DFT results

Compound & System & Functional & Remark & Energy of the equally strained crystal that it was cut from relative to the bulk monoclinic (P21/c) phase without strain [meV per cation] \\
\hline
freestanding (110)-oriented HfO2 thin film 8 cation layers thick, cut from the ferroelectric orthorhombic Pca2_1 phase & polar axis c, at -3% biaxial strain, bare & HSE06 on r²SCAN+rVV10 geometries & not checked against measurements & 171.5 \\
a free-standing (100) film of 6 cation layers cut from non-polar orthorhombic (Pbcn) ZrO2 & indexed on a 5.0 × 5.6 × 5.2 Å cell, at -1.5% biaxial strain, bare & r²SCAN+rVV10 & not checked against measurements & 141.4 \\
freestanding (111)-oriented Hf0.5Zr0.5O2 thin film 5 cation layers thick, cut from the ferroelectric orthorhombic Pca2_1 phase & polar axis c, Hf and Zr in alternate planes, at +3% biaxial strain, with 1 × (OH⁻ added on the positive face and H⁺ added on the negative face) per 48 Å² cell & r²SCAN+rVV10 & not checked against measurements & 100.4 \\